Crystal & Space group & System & Theory & Remark & Result \\
\hline
barium magnesium oxide (BaMgO$_{2}$) & No. 63 & - & DFT-r2SCAN & - & shear modulus 45 GPa; Young's modulus E 117 GPa \\
titanium iron silicide (TiFeSi$_{2}$) & No. 55 & - & DFT-r2SCAN & - & crystallographic density D$_{x}$ 5.19 g/cc; E$_{compound}$ − E$_{competing}$ phases -16 meV atom⁻¹; cohesive energy 5.24 eV per atom; N(E$_{F}$) 0.47 per eV per atom \\
AgKLiS$_{4}$Sb & No. 113 & - & DFT-r2SCAN & - & net magnetization 0.00 μB/atom \\
Pt3Cu2Ga2 & Ibam & - & DFT-r2SCAN & - & compression modulus 163 GPa \\
neodymium magnesium nickel oxide (Nd$_{2}$MgNiO$_{6}$) & No. 14 & - & DFT-r2SCAN & - & compression modulus 160 GPa \\
lanthanum nickel zinc carbide (La$_{47}$Ni$_{15}$ZnC) & No. 8 & - & DFT-r2SCAN & - & V/N 30.1 A^3/atom \\
cobalt aluminum oxide (CoAl$_{3}$O$_{6}$) & No. 167 & (12-32) surface plane, non-spin-polarized & r2SCAN+U & - & E$_{surf}$ 2.28 J m⁻² \\
Cu₁₆In₈Al₇ReS₃₂ & P4̄, #81 & - & DFT-HSE06 & - & theoretical band gap including spin-orbit coupling 1.37 eV; crystallographic density D$_{x}$ 4.31 g/cc; E$_{compound}$ − E$_{competing}$ phases 39 meV atom⁻¹ \\
diiron arsenide & No. 189 & (20-21) surface plane & DFT-r2SCAN & - & E$_{surf}$ 0.60 J m⁻² \\
rubidium niobate & No. 160 & - & DFT-PBEsol & - & compression modulus 104 GPa \\
GePd$_{5}$Te$_{2}$ & No. 139 & (001) surface plane, slab: large & the study of adsorption in BEEF-vdW (on RPBE's structures) & - & BEEF-vdW ensemble uncertainty in the H adsorption energy 0.14 eV; BEEF-vdW ensemble uncertainty in the S adsorption energy 0.27 eV; BEEF-vdW ensemble standard deviation of E$_{ads}$(H) − E$_{ads}$(S) 0.18 eV \\
sodium yttrium orthosilicate & No. 62 & (010) surface plane & DFT-r2SCAN & on (010), next to Na, O and Y & DFT-r2SCAN reaction barrier for H$_{2}$ dissociation from the adsorbed molecular precursor 0.08 eV; r2SCAN saddle-point energy for H$_{2}$ dissociation -0.14 eV; r2SCAN energy of H$_{2}$ fragments coadsorbed on neighboring sites -0.35 eV \\